First-principles data

Compound & Case & Method & Remark & Result \\
\hline
Cl on the W site at the (114)[1-10] symmetric tilt grain boundary in C11b WSi$_{2}$ & on a W site at a distance of 0.5 Å from the grain boundary plane, 1 solute atom per 0.82 nm² of boundary & DFT-r2SCAN & not checked against measurements & segregation energy from a substitutional site in bulk WSi2 (negative if bound) -1.52 eV \\
Cl occupying Si sites at the coincidence-lattice interface of tetragonal WSi$_{2}$(110) against Ta-terminated TaN(0001) (WC structure) & Γ = 1/0.71 atoms/nm², 4:9 interface supercell, twisted by 0.2°, TaN lattice strained 3.1% and 2.3% & DFT-PBEsol & not checked against measurements; an idealized interface, with no sites tried inside the TaN & segregation energy from a substitutional site in bulk WSi2 (negative if bound) (most stable site) -1.42 eV \\